Calculated properties

At the hybrid DFT (HSE06) level, AsIn₂PS₆ (Imm2, #44) shows an a of 7.194 Å, a lattice constant b of 8.131 Å, a lattice constant c of 9.151 Å, a volumetric mass density of 3.275 g cm⁻³ and a mean nearest-neighbour distance of 2.287 Å.
At the hybrid DFT (HSE06) level, B3 BeTe (+0.8% isotropic strain within the (111) plane) shows an average volume per atom of 22.6 Å^3/atom.